DFT results

## complexed product pair [AlH(CH3)2···Si(CH3)(OSiH3)3] from the reaction of Al(CH3)3 with SiH(OSiH3)3 in the gas phase, singlet; second reactant: a molecular model of a hydride; surface modeled: silica
ωB97X-D3(BJ) results
silicon–carbon distance for the bond that the reaction forms: 1.84 Å
Mayer bond order (MBO) of the Si–C bond created during the reaction: 1.25

## the product complex of the gas-phase ligand exchange Rh(CH2CHCH2)3 + SiH3N(CH3)2 → Rh(CH2CHCH2)2(N(CH3)2) + SiH3CH2CHCH2, singlet
ωB97X-D3(BJ) results
silicon–carbon distance for the bond that the reaction forms: 1.90 Å
Mayer bond order (MBO) of the Si–C bond created during the reaction: 0.97

## second transition state in the aqueous cleavage of the Si-C bond of Si(OH)3-C2H5 (a cluster model of a low-k film, as made or after a plasma) by F⁻, 3 further explicit waters, etchant at 1 mol/L, associative path; at this point: Si-C breaks and H transfer
B3LYP-D4/C-PCM results
d(Si–C) for the bond to the leaving group: 2.467 Å
imaginary-mode frequency νi (magnitude): 1293 cm^-1

## second transition state in the aqueous cleavage of the Si-C bond of Si(OH)3-CH2SiH3 (a cluster model of SiC or SiCO) by OH⁻, 4 further explicit waters, etchant at 1 mol/L, associative path; at this point: Si-C breaks and H transfer
B3LYP-D4/C-PCM results
d(Si–C) for the bond to the leaving group: 2.812 Å
imaginary-mode frequency νi (magnitude): 187 cm^-1

## gaseous SiMe2(OMe)2, name: dimethoxydimethylsilane
ωB97X-D3(BJ) results
Si(center)–C(ligand) distance: 1.857 Å
Si(center)–O(ligand) distance: 1.651 Å
θ_C-Si-C: 114 deg
C-Si-O bond angle (min.): 105 deg
largest C–Si–O bond angle: 112 deg
θ_O-Si-O: 110 deg

## second transition state in the aqueous cleavage of the Si-C bond of Si(CH2SiH3)2F-CH2SiH3 (a cluster model of SiC or SiCO) by HF, 3 further explicit waters, etchant at 1 mol/L, associative path; at this point: Si-C breaks and 2 H transfers
B3LYP-D4/C-PCM results
d(Si–C) for the bond to the leaving group: 2.419 Å
imaginary-mode frequency νi (magnitude): 859 cm^-1

## transition state of the gas-phase ligand exchange Al(CH3)2Cl + SiH3N(CH3)2 → Al(N(CH3)2)(CH3)Cl + SiH3CH3, singlet path
ωB97X-D3(BJ) results
interatomic distance R(Si-C) of the incipient bond: 2.16 Å
Mayer bond order of the incipient Si···C bond: 0.65

## the second transition state in the aqueous cleavage of the Si-C bond of Si(OH)3-CH2SiH3 (a cluster model of SiC or SiCO) by HF2⁻, 1 further explicit water, etchant at 1 mol/L, associative path; at this point: Si-C breaks and H transfer
B3LYP-D4/C-PCM results
d(Si–C) for the bond to the leaving group: 2.583 Å
imaginary-mode frequency νi (magnitude): 545 cm^-1